Calculated properties

According to HSE06, Au2InSn (P-3m1) (2 + 2 superlattice) has a density of electronic states g(E) within roughly 0.4 eV on either side of the Fermi level of 0.298 states/eV per atom.
At the HSE06 level, Co3 Fe3 Pd2 Pt2 (Pmm2) (1:1 superlattice) shows a computed energy band gap of 0.00 eV.
According to MS-B86bl, Co3 Mo1 Ti4 (P4/mmm) (remark: doubtful: it includes the strain energy of another functional's geometry) has a formation energy from the elements of -0.31 eV/atom.
According to GGA-PBEsol, Al3 Co2 Pt3 Rh4 (Cmmm) (1:1 superlattice) has a density of electronic states g(E) within roughly 0.4 eV on either side of the Fermi level of 1.043 states/eV per atom, a spin polarization around the Fermi energy of -28.87 % and a maximum local spin moment of 1.373 μB.
At the r2SCAN+SOC level, Ag2 Ge1 Si1 Y2 (P-6m2) (1:1 superlattice) shows a mean atomic volume of 21.0 Å³ per atom.
At the AM05 level, MoWFe2Pt4 (P4/mmm) (1 + 1 superlattice) shows a net magnetization of 0.83 μ_B/atom.
According to GGA-PBEsol, Al1 Bi2 Ga1 Sn1 (P4/nmm) (1:1 superlattice) has a formation energy from the elements of 0.13 eV/atom.
At the r²SCAN level, Ga2 Nb2 Ta1 W1 (P4mm) (1:1 superlattice) shows a formation energy from the elements of -0.14 eV/atom.
At the MACE-MPA-0 (machine-learned potential) level, P1 Sb1 Si1 Zn1 (Cc) shows a mean atomic volume of 23.4 Å³ per atom.
According to HSE06, scheelite-type CaWO<sub>4</sub> has a formation energy from the elements of -2.67 eV/atom. In the lab, it shows a formation enthalpy of -1641 kJ/mol (tetragonal).
According to optPBE-vdW, Cu1 Dy1 O1 Se1 (P4/nmm) has a density of electronic states g(E) within roughly 0.4 eV on either side of the Fermi level of 1.420 states/eV per atom, a spin polarization around the Fermi energy of -89.70 % and a maximum local spin moment of 4.731 μB.
According to r²SCAN, Bi1 Ni1 Rh1 Sb1 Sr1 (Pma2) (2:2 superlattice) has an average nearest-neighbor distance around Bi (CN = 4) of 2.715 Å.